{"compound": "Pd_6/TiO2(110) (rutile, clean surface)", "system": "energetically best arrangement flat on the substrate", "method": "r²SCAN+rVV10", "remark": "depends on the slab's thickness", "r_min(Pd-Pd) within the cluster [Å]": 2.50, "shortest interatomic distance to O in the surface [Å]": 2.16, "cluster net charge from Bader analysis [e]": 0.69, "sum of the Hirshfeld spin moments of the cluster atoms [μ_B]": 0.0, "adhesion energy of the cluster to the support, without cluster relaxation energy (positive = attractive) [eV]": 6.77}